DFT results

Task: estimate the r2SCAN+SOC result for Al₃Co₂Ru [P4/mmm].
Answer: electronic density of states near the Fermi level (within about 0.2 eV) 0.335 states/eV per atom

Task: estimate the r2SCAN result for MnTl₂SiS₄ [I-42m].
Answer: max. atomic spin moment m_s 4.385 μ_B

Task: estimate the r2SCAN result for 2H-NbS2 [P63/mmc] (+2.25% biaxial strain in the (0001) plane).
Answer: electronic density of states near the Fermi level (within about 0.2 eV) 0.985 states/eV per atom

Task: estimate the HSE06 result for Sn4S3SeTe4 [P3m1].
Answer: calculated band gap E_g 0.0 eV

Task: estimate the r2SCAN result for V₂Ti₂Si₄As₃P [I4mm].
Answer: C33 315.9 GPa, C44 98.06 GPa, ν_VRH 0.198, longitudinal sound speed in the polycrystalline material 7.477 km/s, speed of sound (shear waves, polycrystal) 4.588 km/s and Debye temperature from elastic constants 615.3 K

Q: What does r2SCAN give for AlInPt₆ [P4/mmm] (remark: without LO-TO splitting)?
A: The maximum zone-center phonon frequency (no LO-TO splitting) is 243 cm^-1.

Task: estimate the LDA result for RuCl₂F₆ [R-3] (remark: doubtful: the average over energy may be far from the value at the Fermi level itself, and can even change the other way).
Answer: electronic density of states near the Fermi level (within about 0.2 eV) 0.721 states/eV per atom

Q: What does PBEsol give for Zr₃W₂N₅ [P-6m2] (cell parameters taken from W₂Mo₃N₅)?
A: The electronic density of states near the Fermi level (within about 0.2 eV) is 0.217 states/eV per atom.

Task: estimate the HSE06 result for In₂PdNi [Pmm2].
Answer: electronic density of states near the Fermi level (within about 0.4 eV) 0.287 states/eV per atom

Q: What does r2SCAN give for Ti₅VC₆ [C2/m] (+0.75% (100) biaxial strain)?
A: The cell volume per atom is 10 A^3/atom.

Q: What does vdW-DF3-opt2 give for C₁₂H₁₂Cl₄AuN₂ [P-1] (at 2 gigapascals)?
A: The calculated band gap E_g is 0.0 eV.

Q: What does r2SCAN+rVV10 give for InBN₂ [P-6m2] (remark: doubtful: two programs disagree under rev-vdW-DF2)?
A: The unit-cell edge length c is 6.654 Å.

Q: What does r2SCAN give for MnBaAs₂O₈ [C2/m] (remark: doubtful)?
A: The electron effective mass is 1.77 mₑ.

Q: What does PET-OMat-S+D3(BJ) (machine-learned potential) give for orthorhombic SnSrO₃ [Pnma] (strained +3.6% in shear between [001] and [010])?
A: The E_strain is 4.238 meV/atom and the shearing stress (τ) is 2.782 GPa.

Q: What does PBEsol give for Hf₄N₂O₅ [I4cm]?
A: The C33 is 437.4 GPa, the C44 is 96.84 GPa, the ν_VRH is 0.285, the longitudinal sound speed in the polycrystalline material is 6.068 km/s, the speed of sound (shear waves, polycrystal) is 3.330 km/s and the Debye temperature from elastic constants is 489.1 K.

Task: estimate the SevenNet-0 (machine-learned potential) result for YPdAu4 [R3m].
Answer: softest optical mode frequency at q = 0 (negative if unstable) -38.02 cm^-1